DFT results

[PBEsol ΔSCF on r2SCAN+rVV10 geometries] bare Mo(110), surface Mo atom (bonded to 10 Mo, and to C of the adsorbate; 0.1 Å above the adsorbate-free surface's top heavy atom; one of 2 alike) beside reacted tricarbonyl(2,3-dimethylbutadiene)ruthenium (split into C8H10O2Ru (on Mo) and CO (on Mo)), coverage 0.89 per nm² (remark: its lab check passed, but had no case like this; other products may be lower): Mo 3d5/2 BE (vs. E_F, one-point calibration to experiment) = 227.69 eV, E_B(Mo 3d5/2) − E_B(substrate Mo 3d5/2) = -0.21 eV